- trigonal BiPtTiO$_{6}$ (bismuth platinum titanium oxide) [P$\bar{3}$]: r2SCAN+rVV10 total magnetic moment per atom 0.00 μ_B/atom
- rhombohedral Zn$_{2}$AuInO$_{4}$ (zinc gold indium oxide) [R$\bar{3}$m]: DFT (r2SCAN) average volume per atom 13.2 Å^3/atom
- orthorhombic La$_{2}$PdS$_{5}$ (lanthanum palladium sulfide) [Pnma], no spin: r2SCAN+rVV10 average volume per atom 23.1 Å^3/atom
- monoclinic TiCoZnSb$_{2}$ (titanium cobalt zinc antimonide) [P2$_{1}$/m]: r2SCAN+rVV10 (remark: the magnetic order is undecided) largest atomic magnetic moment 0.97 μ_B, net magnetization 0.08 T, absolute spin polarisation at the Fermi level 25 %, E(lowest non-FM order) − E(FM) 2 meV per magnetic atom
- orthorhombic Pa$_{2}$CrSi$_{2}$ (protactinium chromium silicide) [Cmcm]: DFT (r2SCAN) calculated bandgap 0.00 eV
- tetragonal AgMgCdInTe$_{4}$ [I$\bar{4}$]: hybrid DFT (HSE06) calculated minimum direct band gap 1.56 eV
- hexagonal ZrNiAsH(21$\bar{3}$1) surface [P$\bar{6}$m2], no spin: DFT (r2SCAN) E$_{surf}$ 1.16 J/m^2
- tetragonal intermetallic Ni$_{2}$Pd$_{3}$(103) surface [I4/mmm]: DFT (r2SCAN) E$_{surf}$ 1.68 J/m^2
- Co2Al2S5 [Pc]: r2SCAN+rVV10 mass per unit volume 3.25 g cm⁻³, energy relative to competing phases 24 meV atom⁻¹, atomization energy per atom 4.56 eV per atom
- triclinic CuCoO$_{3}$ (copper cobalt oxide) [P$\bar{1}$]: r2SCAN+U+rVV10 B$_{0}$ 195 GPa
- cubic intermetallic NiCu$_{3}$ [Pm$\bar{3}$m]: DFT (r2SCAN) shear modulus 59 GPa, Young's modulus E 159 GPa
- tetragonal intermetallic Ho$_{2}$In$_{3}$(121) surface [P4/m]: DFT (r2SCAN) E$_{surf}$ 0.91 J/m^2
- Cs8CrO5(N3)3F [C2]: DFT (r2SCAN) B$_{0}$ 9 GPa
- orthorhombic intermetallic MnFeCo$_{2}$Al$_{4}$ [Imm2]: DFT (r2SCAN) total magnetic moment per atom 0.00 μ_B/atom
- triclinic BiGeNbSe$_{6}$ [P1]: r2SCAN+rVV10 mass per unit volume 5.89 g cm⁻³, energy relative to competing phases 118 meV atom⁻¹, atomization energy per atom 3.74 eV per atom
- Hf2TiN4 [P4122]: DFT (r2SCAN) total magnetic moment per atom 0.00 μ_B/atom